Simulation summary

orthorhombic LaScO3 (space group Pnma), +1.6% biaxial strain in the (001) plane by GGA-PBEsol => static dielectric constant 33.0 [experiment: unstrained LaScO3 (Pnma): static permittivity = 30 (298 K)]
Pt3Ge2 (space group Cmcm) by r2SCAN meta-GGA => ΔHf -0.44 eV/atom
FLaTe (space group P6₃/mmc, hexagonal) by GGA-PBEsol (remark: without LO-TO splitting) => highest phonon wavenumber at q = 0 (without LO–TO splitting) 263 cm^-1
Co₃HfIn₃Zn₃Zr₂ (space group Imm2, orthorhombic), +0.5% biaxial strain parallel to (001) by r2SCAN meta-GGA => lowest zone-center optical phonon frequency (negative if imaginary) 46.50 cm^-1